Calculations on YPdGa₂ (Cmcm, orthorhombic) with r2SCAN meta-GGA yield a vibrational Helmholtz free energy at 50 K of 25 meV atom⁻¹, a vibrational Helmholtz free energy at 100 K of 21 meV atom⁻¹, a vibrational Helmholtz free energy at 200 K of -1 meV atom⁻¹, a vibrational Helmholtz free energy at 298 K of -34 meV atom⁻¹, a vibrational Helmholtz free energy at 600 K of -178 meV atom⁻¹ and a vibrational Helmholtz free energy at 1000 K of -430 meV atom⁻¹.